Computed values

formula  space group  case  method  remark  result
diffusion of the pair of substitutional Cu and a vacancy on Rh sites along the Σ5 (310)[001] symmetric tilt grain boundary in CsCl-type RhAl  -  -  RPBE  not checked against measurements  energy barrier to migration along [001] 1.84 eV; energy barrier to migration along [1-30] 4.22 eV; minimum migration barrier over directions, relative to the bulk value -1.26 eV; migration barrier in the easiest direction minus the bulk's, plus the segregation energy -2.51 eV
2H-WSe2  -  N on the Se site, 2H polytype, at the measured lattice, charge -1, C3v symmetry, local vibrational mode: the 2nd highest of 3, mainly a stretch of W-N, degenerate  r²SCAN  -  ν_harm(¹⁵N) − ν_harm(¹⁴N) for isotopic substitution of the defect N -18.6 cm-1
α-cristobalite SiO2(101) surface with 4.9 single silanol groups/nm²  -  reaction Ga-O-H* + ZrCl4 → Ga-O-ZrCl3* + HCl (next cycle's ligand exchange; following O-H* + GaMe3 → O-GaMe2* + CH4 and then O-GaMe2* + H2O → O-GaMe(OH)* + CH4 and then O-GaMe(OH)* + H2O → O-Ga(OH)2* + CH4; the grafted Ga is bonded to one O and one OH of the surface), 1.63 nm² surface cell  r²SCAN+rVV10  the starting surface has a lower form  vacuum-aligned highest occupied eigenvalue of the initial slab -7.76 eV; lowest unoccupied eigenvalue of the slab prior to the step (E_vac = 0) -1.70 eV; change in outward dipole moment per cell from the initial surface to the transition state -0.73 e Å
a-Ga-Zn-O (cation ratio Ga:Zn = 2:1)  -  O atom (neighbours Ga at 1.81 Å (which has 4 O), Ga at 1.85 Å (4 O), Zn at 1.93 Å (4 O)), defect-free, melt-quenched sample 1, broadened by 1 eV, energy scale aligned to the experimental peak of ZnO  LAK with a full core hole on r²SCAN geometries  such values missed their lab check; a learned potential made the glass  leading-edge position of the O K-edge XAS at σ_abs = 0.25 Mb 533.14 eV; normalized first moment of the O K-edge XAS spectrum over 528–548 eV 538.95 eV; X-ray absorption peak energy E_p (O K edge, 1st of 3 peaks) 536.6 eV; photon energy of O K-edge absorption peak 2 of 3 541.9 eV; O K-edge XANES peak position (peak 3 of 3) 546.0 eV
α-Al2O3  R-3c  Hf on Al's site next to La on Al's site, charge +2, spin 1/2, about C1 symmetry, nucleus: O with 4 Al at 1.83 to 1.97 Å, 2.73 Å from the atom with the most spin  r²SCAN on HSE06 geometries  -  eQV_zz/h at the ¹⁷O nucleus 1.97 MHz; net unpaired spin inside the atomic Voronoi polyhedron 0.032 electrons
bare Ta(110) surface  -  reaction SiH3(NiPr2) → SiH3* + NiPr2* (dissociative adsorption), surface cell area 1.23 nm²  r²SCAN+rVV10  other bonds change too  zero-point vibrational contribution to the energy of reaction, with the separated reactants as the zero of energy and the product as the final state -0.13 eV
clean rutile TiO2(110) slab  -  ordered monolayer of the thiol C11H24OS (R-SH → RS* + H*, R = 11-hydroxyundecyl, H* on a surface anion), 2.61 molecules/nm², 1 per cell  BEEF-vdW on rev-vdW-DF2 geometries  not checked against measurements; sensitive to the slab's thickness  grafting energy per molecule from the vapour onto the ungrafted surface (favourable when negative) -1.13 eV
a-In-Ga-O (cation ratio In:Ga = 1:5)  -  Ga atom (bonded to 4 O; 2.53 Å from the defect) at interstitial H (charge -1; as a hydroxyl; nearest metals Ga at 2.3 Å, Ga at 2.5 Å, Ga at 2.6 Å, Ga at 2.7 Å and Ga at 2.7 Å)  LAK on r²SCAN geometries  such values missed their lab check; a learned potential made the glass; metals trap two of the electrons, and in HSE06 such forms are almost never as stable as charge +1; includes a lasting rearrangement of the glass  ⁷¹Ga C_Q -15.7 MHz
monoclinic ZrO2  P21/c  complex of F on the O site and Sc on the Zr site, minimum-energy configuration at every charge state  HSE06  the supercell may bias an open shell's anisotropy; not checked against measurements  Fermi level above E_V at which the stable charge state changes between +1 and 0, for a hydrostatic volume change of -1.5% 0.320 eV; Fermi level above E_V at which the stable charge state changes between +1 and 0, for a hydrostatic volume change of +1.5% 0.345 eV; thermodynamic transition level ε(+1/0) relative to the valence band maximum under -2% biaxial strain in the (001) plane 0.362 eV; thermodynamic transition level ε(+1/0) relative to the valence band maximum under +2% biaxial strain in the (001) plane 0.357 eV; ε(+1/0) − E_VBM under [100] uniaxial stress at -1% strain 0.338 eV; ε(+1/0) − E_VBM under [100] uniaxial stress at +1% strain 0.319 eV
penetration of atomic sulfur into the silicon-terminated (011) surface of IrSi  -  axis setting b < a < c, 1.3 S atoms nm⁻², from the most stable adsorption site to that in the 0–2.15 Å depth window  rev-vdW-DF2  not checked against measurements; a whole plane shifted sideways, so it may depend on the slab's size; a lower route may have been missed; the saddle leads to a state with a displaced host atom  overall barrier height excluding zero-point energy 4.24 eV; shift in activation energy due to zero-point vibrations -0.01 eV; frequency factor at 300 °C 3.9e+12 s⁻¹
Ru(0001)-(1×1)-H with H in all fcc hollows  -  C atom (bonded to 3 H and Al) of intact adsorbed AlMeCl2, surface concentration Γ = 0.99 nm⁻²  r²SCAN ΔSCF on r²SCAN+rVV10 geometries  its lab check passed, but had no case like this  C 1s BE (vs. E_F, one-point calibration to experiment) 282.56 eV
formation of Mo(C6H6)* and C6H6* from Mo(C6H6)2* on molybdenum (110) precovered with CO at an areal density of 9.1 × 10¹⁴ cm⁻²  -  1.75 nm² surface supercell  harmonic transition-state theory on RPBE//rev-vdW-DF2  the barrier may be too high, as the path starts above the reactants' lowest state; the path may rise further; any barrier to entering the layer is left out; only an estimate, as no saddle converged; may be too fast, as any rise to the separated fragments isn't counted  log10 of the reactive sticking coefficient at 300 °C, neglecting site blocking by the layer -21.2
cubic Y2O3  Ia-3  Zr on Y's site next to a vacancy of Y, charge -1, spin 1/2, on the Y site with 6 O at a mean 2.28 Å and the Y site with 6 O at a mean 2.28 Å, about C1 symmetry, nucleus: Y with 6 O at 2.11 to 2.40 Å, 2.4 Å from the atom with the most spin  PBEsol on HSE06 geometries  this charge is never the stable one; the isotropic part lacks core polarization  ⁸⁹Y isotropic hyperfine coupling constant 4.88 MHz; anisotropic ⁸⁹Y hyperfine parameter b (A∥ = a + 2b) -1.00 MHz
CN on aluminum-terminated D0₂₃-structured ZrAl3(110)  -  -  rev-vdW-DF2  this method missed its lab check  formation energy w.r.t. CH4(g) + NH3(g) + H2(g) 1.96 eV
(001)-oriented monoclinic HfO2 after surface hydroxylation (7.6 × 10¹⁴ OH/cm² in bridging sites)  -  surface Hf atom (bonded to 6 O, and to O of the adsorbate; 1.1 Å below the adsorbate-free surface's top heavy atom) beside intact adsorbed acetylacetone (enol), surface concentration Γ = 0.95 nm⁻²  HSE06 ΔSCF on r²SCAN+rVV10 geometries  its lab check passed, but had no case like this; its calibration, in a metal, may not carry over; at best metastable, as a reacted form is lower; less sure for a transition metal in a compound  Hf 4f7/2 core-level binding energy (CLBE, from the surface's pre-adsorption vacuum level, aligned to one measured peak) 21.42 eV
fluorine-passivated Si(100)-2×1 surface with a single F on every dimer atom  -  O atom (bonded to C and Al, and to Si of the surface) of intact adsorbed AlMe2(OiPr), surface concentration Γ = 0.85 nm⁻²  r²SCAN ΔSCF on r²SCAN+rVV10 geometries  its lab check passed, but had no case like this; at best metastable, as a reacted form is lower  O 1s core-level binding energy (CLBE, from the surface's pre-adsorption vacuum level, aligned to one measured peak) 538.88 eV